First-principles data

Within DFT (r2SCAN), MgCu5S3Se3 (P3m1) is found to have a V/N of 19.5 Å^3/atom.
Within DFT-LDA, Sc2RhLi (Fm-3m, cubic) is found to have a density of states within about 0.2 eV of the Fermi energy of 0.629 states/eV per atom and an average band velocity magnitude at EF of 4.041 10⁵ m/s.
SnNa2Se3 (P-1, triclinic) was studied in HSE06@PBE, where its calculated energy band gap equals 1.97 eV.
When Ag2Se (orthorhombic, P212121) at ambient pressure is measured, the band gap is 0.15 eV. silver(I) selenide (Pn-3m, cubic) (pressure: 1 GPa) was studied in GLLB-SC, where its calculated energy band gap equals 3.00 eV.
InLiO (P4/mmm) was studied in RPBE, where its bulk modulus K equals 61 GPa.
Within rVV10, ordered W0.5Mo0.5S2 (P-3m1, trigonal) is found to have a V/N of 18.6 Å^3/atom.
Within DFT (PBEsol), Si6C5Ge (Cm, monoclinic) (-3% equibiaxial strain in (010)) is found to have a mean in-plane stress σ∥ (positive = tensile) of -13.29 GPa.
AlGaIn2O6 (P-6m2, hexagonal) (pressure: 6 GPa) was studied in DFT (PBE), where its V/N equals 11.3 Å^3/atom.
TaCoAgZn (P4mm) (at 8 GPa) was studied in DFT (PBEsol), where its V/N equals 13.6 Å^3/atom.
HfCdSi2O7 (C2, monoclinic) was studied in DFT (PBEsol), where its crystal density equals 5.678 g/cm³, its average distance from each atom to its closest neighbor equals 1.723 angstrom, its lattice constant a equals 6.787 angstrom, its lattice parameter b equals 8.564 angstrom, its c equals 4.735 angstrom and its conventional unit-cell parameter β equals 102.7 deg.
Within MACE-MPA-0 (machine-learned potential), BiSnCuPd (P3m1, trigonal) is found to have an elastic stiffness constant C44 of 29.45 GPa, a Poisson's ratio (Voigt–Reuss–Hill average) of 0.369, a longitudinal sound speed in the polycrystalline material of 3.247 km/s, a polycrystalline transverse sound velocity of 1.480 km/s and a Debye temperature ΘD from the average sound velocity of 179.2 K.
As measured, Ge3N4 (phase not stated) has a formation enthalpy of -65.3 kJ/mol (298 K). gamma-Ge3N4 (Fd-3m) was studied in DFT (PBE), where its ΔHf equals 0.08 eV per atom.
orthorhombic perovskite sodium magnesium trifluoride was studied in DFT (PBEsol) (remark: without LO-TO splitting), where its top zone-centre optical mode equals 492 cm^-1.
Within DFT-LDA, ZnAuCu (Imma) is found to have a V/N of 14.6 Å^3/atom.
Sn3S2Se (P-3m1, trigonal) was studied in DFT (PBE), where its crystal density equals 5.331 g/cm³, its average distance from each atom to its closest neighbor equals 2.946 angstrom, its lattice constant a equals 4.185 angstrom, its c equals 10.25 angstrom and its average distance from the Sn site to its 6 nearest neighbors equals 2.960 angstrom.
Within DFT (PBE), CaCl2-type calcium dibromide (Pnnm, orthorhombic) is found to have a relative permittivity εr (electronic contribution, averaged over directions) of 3.283 and a directionally averaged long-wavelength refractive index of 1.812.